Calculated properties

crystal  space group  case  theory  defect formation energy [eV]
C15 SrPt2  -  v_Pt (q = 0) center, Pt-rich environment, 24 atoms per supercell  SevenNet-l3i5 (machine-learned potential)  1.81
rhombohedral ordered AlTe0.5Se0.5  R3m  v_Se (q = 0) center, 28-atom cell, chemical potentials of the pure elements  PBE+D3(BJ)  3.72